Within r2SCAN+rVV10, Cs3HTe (space group Pm-3m) is found to have a Vzz at the Cs nucleus of -4.65 ×10²¹ V/m², a cesium electric field gradient (EFG) asymmetry parameter of 0.00, a size of the Cs NMR quadrupolar coupling CQ of 0.386 MHz, a highest-frequency Cs NQR line of 0.083 MHz, a Vzz at the H nucleus of 0.00 ×10²¹ V/m² and a Vzz at the Te nucleus of 0.00 ×10²¹ V/m².